Computed values

[SevenNet-0 (machine-learned potential)] Mg-Sc-Ru compound Mg3Sc4Ru (P4/mmm) (remark: doubtful: it relaxed to a cell whose proportions differ from the given one's by over 8%): energy of formation = -0.2 eV/atom
[PET-OMAD-S (machine-learned potential)] Ga7NAs6 (I-4m2): volume = 21 Å³/atom
[WC] RbTaF6 (Fm-3m), +1% uniaxial strain along [001]: volume = 26 Å³/atom
[PET-OMat-S (machine-learned potential)] Dy4Ni4BiSb3 (P-43m): energy of formation = -0.8 eV/atom
[r²SCAN] Ti2W (I4/mmm) (remark: without LO-TO splitting): top optical phonon = 277 cm-1
[PET-OMAD-S (machine-learned potential)] GaB3Sb2As2 (Cm), ε_[010] = -1%, uniaxial: lowest optical phonon at the zone centre (negative if imaginary) = 65.34 cm⁻¹
[OFR2] NiGe2 (nickel germanide) (Fm-3m): density of states within about 0.2 eV of the Fermi level = 0.360 states/eV per atom, mean Fermi velocity = 7.934 10⁵ m/s
[HSE] CaYC4 (calcium yttrium carbide) (Cmmm), ε_[001] = +1%, uniaxial: density of states within about 0.2 eV of the Fermi level = 0.130 states/eV per atom, energy relative to the unstrained cell = 0.623 meV/atom, uniaxial stress, positive in tension = 1.419 GPa